Computed values

B2GP-PLYP-D3(BJ)//ωB97X-D3(BJ) gives the gas-phase dissociative electron attachment e⁻ + BMe2(OPh) → BMe2⁻ + OPh (remark: not checked against measurements; spin-contaminated) a thermochemical threshold energy at 0 K of 5.25 eV.
B2GP-PLYP-D3(BJ)//ωB97X-D3(BJ) predicts that the gas-phase ion-pair formation e⁻ + WHEt5 → WHEt4⁺ (rearranged) + C2H5⁻ + e⁻ (remark: not checked against measurements; a ground state's spin is unsure) has a thermochemical threshold energy at 0 K of 7.97 eV.
ωB97M-V//ωB97X-D3(BJ) predicts that the electron-induced gas-phase heterolytic cleavage of WF5(NiPr2) to WF5⁻ and NiPr2⁺ with rearrangement of the cation (remark: not checked against measurements) has a thermochemical threshold energy at 0 K of 5.15 eV.
ωB97M-V//ωB97X-D3(BJ) gives the gas-phase dissociative ionization e⁻ + Nb(SiMe3)F4 → Nb(SiMe3)F3⁺ (rearranged) + F + 2 e⁻ (remark: not checked against measurements; a ground state's spin is unsure) a thermochemical threshold energy at 0 K of 12.25 eV.
r²SCAN-D4//ωB97X-D3(BJ) predicts that the gas-phase dissociative electron attachment e⁻ + Co(CO)2(NO)(PMe3) → Co(CO)2(PMe3) + NO⁻ (remark: not checked against measurements) has a thermochemical threshold energy at 0 K of 2.64 eV.
PBE0-D3(BJ)//ωB97X-D3(BJ) gives the gas-phase dissociative electron attachment e⁻ + LaCl3(PMe3) → LaCl2(PMe3) + Cl⁻ (remark: not checked against measurements) a thermochemical threshold energy at 0 K of 2.03 eV.
B2GP-PLYP-D3(BJ)//ωB97X-D3(BJ) predicts that the gas-phase dissociative ionization e⁻ + MgCp(iPr) → MgCp⁺ + iPr + 2 e⁻ (remark: not checked against measurements) has a thermochemical threshold energy at 0 K of 8.74 eV.
r²SCAN-D4//ωB97X-D3(BJ) gives the gas-phase dissociative electron attachment e⁻ + Y(NH2)(OiPr)2 → Y(NH2)(OiPr) + OiPr⁻ (remark: not checked against measurements) a thermochemical threshold energy at 0 K of 3.00 eV.
r²SCAN-D4//ωB97X-D3(BJ) gives the gas-phase ion-pair formation e⁻ + Nb(NMe2) → Nb⁻ + NMe2⁺ (rearranged) + e⁻ (remark: not checked against measurements; an atom's spin-orbit lowering may be too small) a thermochemical threshold energy at 0 K of 8.86 eV.
CCSD(T)//ωB97X-D3(BJ) predicts that the gas-phase dissociative ionization e⁻ + AlMe2(OtBu) → AlMe(OtBu) + CH3⁺ + 2 e⁻ (remark: not checked against measurements) has a thermochemical threshold energy at 0 K of 13.34 eV.
CCSD(T)//ωB97X-D3(BJ) gives the gas-phase ion-pair formation e⁻ + ZnMe(tBu) → Zn(tBu)⁺ + CH3⁻ + e⁻ (remark: not checked against measurements) a thermochemical threshold energy at 0 K of 9.59 eV.
ωB97M-V//ωB97X-D3(BJ) predicts that the gas-phase ion-pair formation e⁻ + ZrCl3(dmae) → ZrCl2(dmae)⁺ + Cl⁻ + e⁻ (dmae: 2-dimethylaminoethoxo) (remark: not checked against measurements) has a thermochemical threshold energy at 0 K of 7.06 eV.
B2GP-PLYP-D3(BJ)//ωB97X-D3(BJ) predicts that the gas-phase ion-pair formation e⁻ + TiCl3(Me-amd) → TiCl2(Me-amd)⁺ + Cl⁻ + e⁻ (Me-amd: N,N'-dimethylacetamidinato) (remark: not checked against measurements) has a thermochemical threshold energy at 0 K of 6.64 eV.
PBE0-D3(BJ)//ωB97X-D3(BJ) gives the gas-phase ion-pair formation e⁻ + GeCl(NMe2) → GeCl⁻ + NMe2⁺ (rearranged) + e⁻ (remark: not checked against measurements) a thermochemical threshold energy at 0 K of 7.78 eV.
ωB97M-V//ωB97X-D3(BJ) predicts that the gas-phase dissociative electron attachment e⁻ + BMe2(dmp) → BMe2⁻ + dmp (dmp: 3-dimethylaminopropyl) (remark: not checked against measurements) has a thermochemical threshold energy at 0 K of 4.92 eV.
r²SCAN-D4//ωB97X-D3(BJ) predicts that the gas-phase dissociative ionization e⁻ + Pd(OH)(Me-amd) → Pd(OH)⁺ + Me-amd + 2 e⁻ (Me-amd: N,N'-dimethylacetamidinato) (remark: not checked against measurements) has a thermochemical threshold energy at 0 K of 11.70 eV.
B2GP-PLYP-D3(BJ)//ωB97X-D3(BJ) gives the gas-phase ion-pair formation e⁻ + La(NEtMe)2(OH) → La(NEtMe)(OH)⁺ + NEtMe⁻ + e⁻ (remark: not checked against measurements) a thermochemical threshold energy at 0 K of 7.51 eV.
B2GP-PLYP-D3(BJ)//ωB97X-D3(BJ) gives the gas-phase dissociative electron attachment e⁻ + AsH(NEt2)2 → AsH(NEt2)⁻ + NEt2 (remark: not checked against measurements) a thermochemical threshold energy at 0 K of 1.36 eV.
PBE0-D3(BJ)//ωB97X-D3(BJ) gives the gas-phase dissociative electron attachment e⁻ + Ru(CO)4(py) → Ru(CO)4⁻ + pyridine (py: pyridine) (remark: not checked against measurements) a thermochemical threshold energy at 0 K of -0.87 eV.
B2GP-PLYP-D3(BJ)//ωB97X-D3(BJ) predicts that the gas-phase dissociative ionization e⁻ + VCl3(NEt2) → VCl2(NEt2) + Cl⁺ + 2 e⁻ (remark: not checked against measurements; spin-contaminated; a structure keeps a stray imaginary mode) has a thermochemical threshold energy at 0 K of 15.63 eV.
r²SCAN-D4//ωB97X-D3(BJ) predicts that e⁻ + Pt(OH)(hexafluoroacetylacetonate) → Pt(OH) + rearranged hexafluoroacetylacetonate⁺ + 2 e⁻ in the gas phase (hfac: hexafluoroacetylacetonato) (remark: not checked against measurements) has a thermochemical threshold energy at 0 K of 13.78 eV.
r²SCAN-D4//ωB97X-D3(BJ) predicts that the gas-phase dissociative electron attachment e⁻ + Y(NMe2)2(OH) → Y(NMe2)2⁻ + OH (remark: not checked against measurements) has a thermochemical threshold energy at 0 K of 4.61 eV.
B2GP-PLYP-D3(BJ)//ωB97X-D3(BJ) predicts that the gas-phase ion-pair formation e⁻ + Sn(NMe2)3 → Sn(NMe2)2⁻ + NMe2⁺ (rearranged) + e⁻ (remark: not checked against measurements) has a thermochemical threshold energy at 0 K of 6.12 eV.
r²SCAN-D4//ωB97X-D3(BJ) gives the gas-phase dissociative ionization e⁻ + GaCl2(hmds) → GaCl(hmds)⁺ + Cl + 2 e⁻ (hmds: bis(trimethylsilyl)amido) (remark: not checked against measurements) a thermochemical threshold energy at 0 K of 10.77 eV.
CCSD(T)//ωB97X-D3(BJ) predicts that the gas-phase ion-pair formation e⁻ + RhCp(OH2) → RhCp⁻ + H2O⁺ + e⁻ (remark: not checked against measurements) has a thermochemical threshold energy at 0 K of 12.42 eV.
ωB97M-V//ωB97X-D3(BJ) gives the gas-phase dissociative electron attachment e⁻ + Zr(NMe2)3(SMe) → Zr(NMe2)2(SMe) + NMe2⁻ (remark: not checked against measurements) a thermochemical threshold energy at 0 K of 3.39 eV.
PBE0-D3(BJ)//ωB97X-D3(BJ) gives the gas-phase dissociative electron attachment e⁻ + AsCl2(OiPr) → AsCl(OiPr)⁻ + Cl (remark: not checked against measurements) a thermochemical threshold energy at 0 K of 2.14 eV.
r²SCAN-D4//ωB97X-D3(BJ) predicts that the gas-phase dissociative ionization e⁻ + Ge(OH)(iPr-amd) → Ge(iPr-amd) + OH⁺ + 2 e⁻ (iPr-amd: N,N'-diisopropylacetamidinato) (remark: not checked against measurements) has a thermochemical threshold energy at 0 K of 16.98 eV.
PBE0-D3(BJ)//ωB97X-D3(BJ) gives the gas-phase dissociative electron attachment e⁻ + FeCp(SiH3)(CO)2 → Fe(SiH3)(CO)2⁻ (rearranged) + Cp (remark: not checked against measurements; the double hybrid and the other functionals disagree) a thermochemical threshold energy at 0 K of 2.05 eV.
CCSD(T)//ωB97X-D3(BJ) predicts that the gas-phase dissociative ionization e⁻ + Ni(CO)3(PH3) → Ni(CO)2(PH3)⁺ + CO + 2 e⁻ (remark: not checked against measurements; some of this molecule's thresholds have a large triples correction) has a thermochemical threshold energy at 0 K of 8.84 eV.
CCSD(T)//ωB97X-D3(BJ) gives the gas-phase dissociative electron attachment e⁻ + GeMe2(CF3) → GeMe2 + CF3⁻ (remark: not checked against measurements; a structure keeps a stray imaginary mode) a thermochemical threshold energy at 0 K of 0.38 eV.
CCSD(T)//ωB97X-D3(BJ) predicts that the gas-phase dissociative electron attachment e⁻ + SnH3(NEt2) → SnH3⁻ + NEt2 (remark: not checked against measurements) has a thermochemical threshold energy at 0 K of 0.73 eV.